crystal & symmetry & case & method & remark & defect concentration for a 10% reduction in lattice thermal conductivity at 300 K [cm⁻³] & defect concentration for a 50% reduction in lattice thermal conductivity at 300 K [cm⁻³] \\
\hline
wurtzite AlN & P63mc & Zr on Al's site, charge -1, 2 unpaired electrons, no free-carrier scattering, averaged over directions & r²SCAN + T-matrix and Boltzmann transport & this method missed its lab check on dopants that give free carriers; the defect's scattering is probably a little low; leaves out scattering by the defect's spin or reorientation & 2e+18 & 3.7e+19 \\
4H-SiC & - & Cl-for-C substitution, polytype 4H, site C_h, q = -1, carrier scattering excluded, direction-averaged & r²SCAN + T-matrix and Boltzmann transport & this method missed its lab check on dopants that give free carriers; the defect's scattering is probably a little low & 4.9e+18 & 1e+20 \\
c-BN & - & interstitial Ti atom, electrically neutral & PBEsol (partly with r²SCAN force constants) + T-matrix and Boltzmann transport & the same calculation in r2SCAN missed its lab check; from a small supercell, whose images affect the defect strongly & 2.5e+18 & 3.6e+19 \\
ZnInGaO4 & R3m, no. 160 & Pb-for-Zn substitution, ordered cell, q = +2, no phonon-electron scattering, isotropic average & r²SCAN + T-matrix and Boltzmann transport & this method missed its lab check on dopants that give free carriers; the defect's scattering is probably a little low; the real, disordered material conducts heat much less well & 1.4e+19 & 3.4e+20 \\
bixbyite In2O3 & Ia-3, no. 206 & interstitial C atom, q = +4, no scattering by free electrons or holes & HSE06 (partly with r²SCAN force constants) + T-matrix and Boltzmann transport & the same calculation in r2SCAN missed its lab check on dopants that give free carriers; the defect's scattering is probably a little low & 1.4e+19 & 2.5e+20 \\
wurtzite InN & P63mc, no. 186 & nitrogen monovacancy (V_N), direction-averaged, defect charge +1, carrier-phonon scattering not included & r²SCAN + T-matrix and Boltzmann transport & this method missed its lab check on dopants that give free carriers; the defect's scattering is probably a little low; a lower structure may have been missed; this charge state may not be the stable one & 2.4e+18 & 3.8e+19 \\
C & Fd-3m, no. 227 & substitutional Ba impurity, q = -2, no scattering by free electrons or holes & HSE06 (partly with r²SCAN force constants) + T-matrix and Boltzmann transport & the same calculation in r2SCAN missed its lab check on dopants that give free carriers; from a small supercell, whose images affect the defect strongly & 1.1e+18 & 1.4e+19 \\